Simulation summary

Task: estimate the ωB97X-D3(BJ) result for gaseous XeF4⁻ (doublet, anion of: xenon tetrafluoride).
Answer: shortest Xe-F distance (center to ligand) 1.981 Å, longest Xe-F distance (center to ligand) 2.330 Å, smallest F-Xe-F angle 86 degrees and largest F-Xe-F angle 180 degrees